Crystal, System, Method, Remark, Free energy of the H-transfer transition state TS4 relative to the isolated reactants at 25 °C [kJ mol⁻¹]
the aqueous cleavage of the Si-Ge bond of SiF3-Ge(SiH3)3 (a cluster model of SiGe) by F⁻, "3 further explicit waters, etchant at 1 mol/L, associative path", PBE0-D3(BJ)/SMD//B3LYP-D4, "this method missed its lab check; in ωB97M-V/SMD it lies below a neighboring minimum, so is no barrier from that side", -17.0